Computed values

[RPBE on rescaled r2SCAN geometries] HfB2 [P6/mmm], F bound to the Hf vacancy, F next to 6 B and 2 Hf (remark: not checked against measurements): interstitial F–vacancy binding energy without zero-point correction (positive = attractive) = 3.13 eV, E_b(F–vacancy) for interstitial F (positive = bound, incl. r²SCAN ZPE) = 3.17 eV
[DFT (r2SCAN)] Al3Ni2 [P-3m1], F bound to the Ni vacancy, F next to 2 Al (remark: not checked against measurements): interstitial F–vacancy binding energy without zero-point correction (positive = attractive) = 1.07 eV, E_bind(F_i–vacancy) incl. ZPE (attraction positive) = 1.08 eV
[r2SCAN+rVV10 on rescaled r2SCAN geometries] AlTa2C [P63/mmc], F bound to the C vacancy, F next to 3 Ta and 3 Al (remark: not checked against measurements; a site further from the vacancy may bind it more): interstitial F–vacancy binding energy without zero-point correction (positive = attractive) = -0.88 eV, E_b(F–vacancy) for interstitial F (positive = bound, incl. r²SCAN ZPE) = -0.91 eV